First-principles data

otherwise hydrogen-terminated Si(001)-2×1 surface, reaction SiF4(g) → SiF3* + F* (dissociative adsorption) at the two atoms of one dimer (bare Si and bare Si), computational cell spanning 2.36 nm^2 | HSE06-D3(BJ)//r²SCAN+rVV10 (remark: r2SCAN+rVV10 missed its lab check on barriers) | reaction barrier with respect to the adsorbed initial state: 0.33 eV | transition-state energy relative to the separated reactants: 0.03 eV | activation barrier for the reverse reaction: 2.07 eV | overall Ea (max. rise from any state to a later state): 0.33 eV
amorphous SiO₂ with 4.1×10¹⁴ OH/cm², reaction O-H* + InMe3 → O-InMe2* + CH4 (InMe3 = trimethylindium), 1.45 nm² periodic slab model | ωB97M-V//r²SCAN+rVV10 (remark: r2SCAN+rVV10 missed its lab check on barriers; one patch of a glass that a learned potential made; the slab has a lower form) | reaction barrier from the adsorbed state: 0.44 eV | transition-state energy relative to the separated reactants: -0.41 eV
(0001)-oriented β-Si₃N₄ covered by NH₂ and NH species at respective areal densities of 6.0 and 6.0 per nm², etch step (*N)2SiF2 + HF(g) + MeOH(g) → (*N)SiF3 + *NH + CH3OH(g) (HF breaking the Si-N back bond, with MeOH as the proton's relay; once the site has reacted with 1 HF; the site also has a dative bond to *NH2), lateral cell size: 1.50 nm² | HSE06-D3(BJ)//r²SCAN+rVV10 (remark: r2SCAN+rVV10 missed its lab check on barriers; a lower adsorbed state, with the proton already passed, may exist; a lower path may exist) | activation energy Ea with respect to the adsorbed reactant state: 1.21 eV
Si₀.₅Ge₀.₅(100)-(2×1) with its dimer atoms each bearing one F, etch step F(g) → F (on its neighbour Si), with none of the surface's bonds parted (the first reaction of F• near the Ge-Si back bond of (*Si)2(*SiF)GeF), at a site where one Si atom starts bonded to Si at 2.35, Ge at 2.39, Ge at 2.40, Ge at 2.40 Å, 1.22 nm² cell | r²SCAN+rVV10 (remark: this method missed its lab check on barriers; another bond may react more easily; no saddle was found; one random arrangement of the alloy; semilocal DFT tends to lower or remove radicals' barriers) | forward activation energy, relative to the initial state (IS): 0.00 eV
amorphous HfO₂ with 6.7×10¹⁴ OH/cm², reaction O-H* + Ru(EtCp)2 → O-Ru(EtCp)* + EtCpH (Ru(EtCp)2 = bis(ethylcyclopentadienyl)ruthenium), 1.19 nm² periodic slab model | ωB97M-V//r²SCAN+rVV10 (remark: r2SCAN+rVV10 missed its lab check on barriers; crowded by its periodic images; one patch of a glass that a learned potential made) | reaction barrier from the adsorbed state: 2.43 eV